Computed values

Crystal; Symmetry; System; Theory; Result; expt.
CoRuMo2; P3m1; -; r²SCAN; formation energy per atom 0.26 eV/atom; -
magnesite (magnesium carbonate); -; under biaxial strain of +3% in the (0001) plane, other dimensions fixed; PBE; static ε_r 8.3; unstrained MgCO3 (R-3c): static permittivity 8.1 (291 K, at 0.2 MHz)
Fe3Mn; P-6m2; -; MACE-MPA-0 (machine-learned potential); total energy with respect to the C2/m structure -21.28 meV/atom; -
LiSbS2; P-3m1; -; PET-MAD-S 1.6+D3(BJ) (machine-learned potential); volume 20.1 Å³/atom; -